Calculated properties

Q: What does rev-vdW-DF2 give for AsOFCl2 (P21/c) (at 4 GPa) (remark: doubtful)?
A: The hole mass (harmonic mean over directions) is 4.707 m_e.

Q: What does DFT (r2SCAN) give for silver thioarsenate (Pmn2_1) (+6.75% shear, axes [100] and [010]) (remark: doubtful: the cell may not be fully relaxed)?
A: The mean electron effective mass is 0.17 m_e.

Q: What does hybrid DFT (HSE06) give for chalcopyrite cadmium silicon arsenide ((100)-plane biaxial strain: -2.25%)?
A: The mean electron effective mass is 0.10 m_e.

Task: estimate the DFT-PBEsol result for CrV3P4 (Pm) (-1% biaxial strain in the (001) plane).
Answer: volume 12.5 Å³/atom

Task: estimate the DFT-PBEsol result for CrMo2NbN2 (P4mm) ((001)-plane biaxial strain: +3%).
Answer: volume 12.1 Å³/atom

Task: estimate the r²SCANh result for Ba4Zr3O10 (I4/mmm).
Answer: theoretical smallest direct gap 4.701 eV

Task: estimate the AM05 result for SrHSeBr (P6_3mc).
Answer: hole mass (harmonic mean over directions) 1.334 m_e, shear modulus (Hill average) 4.22 GPa, Young's modulus (Hill average) 11.79 GPa, elastic constant C11 25.87 GPa and elastic constant C12 23.02 GPa

Task: estimate the MS-B86bl result for LiNi2Mn (Fm-3m).
Answer: mean Fermi velocity 4.429 10⁵ m/s, spin polarisation near the Fermi level -4.88 % and largest spin moment on one atom 3.450 μB